Computed values

- (11-20) rhombohedral trihafnium tetranitride surface (space group R-3m), 5.1 Å thick film: HSE12 E_vac − E_CBM 2.1 eV
- (010) monoclinic Ba5SnS6 surface (space group C2/m), 6.6 Å thick film: HSE06 hybrid DFT E_vac − E_CBM 1.6 eV
- (001) tetragonal lithium hexafluorostannate surface (space group P42/mnm), 9.2 Å thick film: DFT (PBEsol) E_vac − E_CBM 3.4 eV
- (001) orthorhombic BaMgO2 surface (space group Pnma), 12.0 Å thick film: WC E_vac − E_CBM 1.6 eV
- monoclinic ordered MoSe0.5Te1.5 (space group Cm), nanosheet, 1 layer thick: HSE06 hybrid DFT (remark: doubtful) E_vac − E_CBM 3.9 eV
- trigonal Mn2NiO8 (space group P-3), nanosheet, 1 layer thick: HISS E_vac − E_CBM 7.0 eV
- InAlBP3 (space group P3m1), (11-20) surface, 5.6 Å film: DFT (PBEsol) E_vac − E_CBM 4.4 eV
- Ga2S3 (space group Cmc21), sheet, 1 layer: mBEEF E_vac − E_CBM 4.7 eV
- (11-20) trigonal YInSnBr6 surface (space group P312), 7.4 Å thick film: HSE06 hybrid DFT E_vac − E_CBM 2.8 eV
- (001) monoclinic Tl2ReCl2Br4 surface (space group C2/m), 11.8 Å thick film: DFT (PBEsol) (remark: not the ground state) E_vac − E_CBM 5.0 eV
- (110) monoclinic La3CuO6 surface (space group P2/m), 12.6 Å thick film: EV93 E_vac − E_CBM 3.8 eV
- (101) tetragonal Sr2Sb2Te surface (space group I4/mmm), 12.5 Å thick film: HSE06 hybrid DFT E_vac − E_CBM 2.5 eV
- (001) monoclinic SrGeSe3 surface (space group C2/m), 18.8 Å thick film: HSE06 hybrid DFT E_vac − E_CBM 3.2 eV
- (100) monoclinic FeHgO surface (space group C2/m), 4.3 Å thick film: HSE06 hybrid DFT (remark: doubtful) E_vac − E_CBM 4.3 eV
- (101) tetragonal magnesium indium selenide surface (space group I-42m), 5.2 Å thick film: r2SCAN meta-GGA E_vac − E_CBM 4.7 eV
- rubidium hexachlorohafnate, (10-11)-oriented film, roughly 12 Å in thickness, a {111} face of the cubic parent, outermost rubidium substituted with thallium: r2SCAN meta-GGA E_vac − E_CBM 3.3 eV
- (11-20) rhombohedral Ca2AuO2Br surface (space group R-3m), 9.4 Å thick film: DFT-LDA E_vac − E_CBM 2.4 eV
- (010) monoclinic InAl2Sb3 surface (space group Cc), 20.0 Å thick film: WC E_vac − E_CBM 4.0 eV
- (10-10) rhombohedral RbTlI2 surface (space group R-3m), 4.3 Å thick film: DFT (PBEsol) E_vac − E_CBM 3.6 eV
- Gd2Te3 (space group Pnma), (100) surface, 11.9 Å film: HSE06 hybrid DFT E_vac − E_CBM 5.2 eV
- monoclinic Hf2Zr3S7Se3 (space group Cm), nanosheet, 1 layer thick: rev-vdW-DF2 E_vac − E_CBM 5.4 eV
- GeAs2 (space group Pbam), sheet, 2 layers: PBEsol+D3(BJ) E_vac − E_CBM 4.2 eV
- (001) orthorhombic Ca2GeS4 surface (space group Fddd), 11.3 Å thick film: HSE06 hybrid DFT E_vac − E_CBM 3.5 eV
- (100) tetragonal Ag2GaBO4 surface (space group I-4), 7.3 Å thick film: DFT (PBEsol) E_vac − E_CBM 4.7 eV